formula & space group & system & functional & result \\
\hline
tungsten molybdenum nitride (W5MoN6) & P-6m2 & - & optB86b-vdW & volume 10.2 Å3/atom \\
intermetallic Ag4Al3 & Immm & - & PBEsol & D(E) averaged from about 0.2 eV below to about 0.2 eV above EF 0.267 states/eV per atom \\
Ge2Sn2S3Se & R3m & - & PET-OMAD-S (machine-learned potential) & ΔEf -0.35 eV/atom \\
barium strontium germanide (BaSrGe) & F-43m & - & M05-2X & computed energy gap 2.19 eV \\
intermetallic Ru2Co & C2/c & - & PBEsol & volume 12.3 Å3/atom \\
YScV2O8 & I-4 & +1.5% biaxial strain in the (001) plane & MS-PBEl & volume 11.6 Å3/atom \\
barium tin sulfide (BaSnS3) & R-3c & - & vdW-DF-C09 & volume 25.5 Å3/atom \\
zirconium ruthenium germanide (Zr2RuGe) & P21/m & at the lattice parameters of Zr2CoGe & r²SCAN & computed energy gap 0.00 eV \\
barium tin nitride (BaSnN) & P42/mmc & - & MACE-MPA-0 (machine-learned potential) & lowest optical-branch frequency at the BZ center (negative for an imaginary mode) -79.53 1/cm \\
Al3AsSb2 & I-4m2 & - & RS-DDH & computed energy gap 1.46 eV \\
copper gallium germanide (CuGaGe) & F-43m & - & OFR2 & ΔEf 0.01 eV/atom \\
Cu2CdSnSeSTe2 & Cm & - & SCAN & D(E) averaged from about 0.2 eV below to about 0.2 eV above EF 0.042 states/eV per atom \\